First-principles data

| compound | symmetry | case | experimental value | method | remark | result |
|---|---|---|---|---|---|---|
| (110) Zn2Ca3Sr surface | P4mm | 7.9 Å film | - | BLYP | - | work function φ 1.3 eV |
| A15 tungsten | - | lutetium substitutional (Lu_W) (12-fold site), 1 in 32 | - | PBEsol | doubtful | substitutional energy 2.5 eV |
| chalcopyrite cadmium tin phosphide | - | substitutional platinum on the tin site (Pt_Sn), 1 in 8 | - | PBEsol | - | substitutional energy 0.8 eV |
| V2TaHfS8 | P2/m | - | - | rev-vdW-DF2 | - | net magnetic moment μ 0.2 Bohr magnetons per atom |
| Sn3PdBa | I4mm | - | - | PET-OMat-S (machine-learned potential) | - | formation energy per atom -0.6 eV/atom |
| Ni2PdGe4 | R-3m | neutral germanium-site vacancy (V_Ge) (10-fold site), 28-atom cell | - | HISS | - | density of states within about 0.4 eV of the Fermi energy 0.253 states/eV per atom |
| Al2Ga3As5 | Cm | - | - | r²SCAN | - | cell length a 6.948 Å; unit cell dimension b 4.012 Å; lattice constant c 16.52 Å |
| (11-20) ScNaS2 surface | R-3m | 7.4 Å film | - | HISS | doubtful: it includes the strain energy of another functional's geometry | surface energy 0.8 J/m^2 |
| AlB2 | P6/mmm | (11-20) surface, 7.5 Å film | - | r2SCAN+D3(BJ) | - | work function φ 5.0 eV |
| CuRu4Ti5 | P4/m | - | - | PET-MAD-S 1.6 (machine-learned potential) | - | elastic constant C44 76.39 GPa; Poisson's ratio ν_H in the Hill approximation 0.274; polycrystalline longitudinal elastic wave velocity v_l 5.572 km s⁻¹; polycrystalline transverse sound velocity 3.107 km s⁻¹; Debye temperature Θ_D from the average sound velocity 421.9 K |
| Ga3In3P2Sb4 | C222 | - | - | r²SCAN | - | cell length a 6.106 Å; unit cell dimension b 18.33 Å; lattice constant c 6.158 Å; mass density 5.313 g/cc; average nearest-neighbor distance 2.594 Å; average distance from Sb to its 4 nearest neighbors 2.714 Å |
| (10-10) dizirconium silicide surface | P-62m | 19.0 Å film | bulk Zr2Si (tetragonal, I4/mcm): band gap 0 eV (metallic, no gap) | HSEsol | - | computed band-gap energy 0.0 eV |
| IrNbTa2 | P4_2/mmc | substitutional platinum on the iridium site (Pt_Ir), 1 in 8 | - | r2SCAN+D3(BJ) | - | density of states within about 0.4 eV of the Fermi energy 0.613 states/eV per atom |
| Mg2CoWO6 | R3 | - | - | PBEsol | - | highest spin magnetic moment among all atomic sites 2.448 μB |
| (101) Ni2WTi3 surface | P4/mmm | 11.7 Å film | - | r2SCAN+rVV10 | - | work function φ 4.2 eV |
| AgScSrSeTe2 | Cmcm | - | - | vdW-DF3-opt2 | doubtful: it includes the strain energy of another functional's geometry | formation energy per atom -1.2 eV/atom |
| SnBa2TeS6 | Pmn2_1 | - | - | LDA | doubtful: it includes the strain energy of another functional's geometry | mixing enthalpy with respect to Pnma BaTeS3 and Pnma BaSnS3 21.21 meV atom⁻¹ |
| Rh4TiLa2Si3 | C222 | substitutional germanium on the silicon site (Ge_Si) (5-fold site), 1 in 9 | - | r²SCAN | - | cell length a 5.876 Å; unit cell dimension b 5.877 Å; lattice constant c 10.42 Å; mean dopant–neighbour distance over the 5 closest atoms 2.503 Å; per-atom volume change ΔV/V_0 0.516 % |
| (11-20) Sc4C2SSe surface | P-6m2 | 5.2 Å film | - | r2SCAN+SOC | doubtful: it includes the strain energy of another functional's geometry | surface energy 1.8 J/m^2 |
| CoIrGe2 | Fm-3m | - | - | PET-OMat-S (machine-learned potential) | - | polycrystalline longitudinal elastic wave velocity v_l 3.984 km s⁻¹; polycrystalline transverse sound velocity 1.300 km s⁻¹; Debye temperature Θ_D from the average sound velocity 182.4 K |
| SrZrTeO6 | P312 | neutral Li interstitial, 27-atom cell, from the pure elements | - | HSE06 | doubtful: it includes the strain energy of another functional's geometry | ΔE_f -0.8 eV |
| (10-10) Cd3SSe2 surface | P6_3mc | 7.3 Å film | - | HSEsol | - | computed band-gap energy 2.2 eV |
| Mn5Fe | Cmmm | - | - | MEAM (force field) | - | lowest optical-branch frequency at the BZ center (negative for an imaginary mode) 101.9 cm^-1 |
| Pd3AuSb8 | R-3 | (0001) surface, 11.3 Å film | - | mBEEF | - | density of states within about 0.2 eV of the Fermi energy 0.449 states/eV per atom |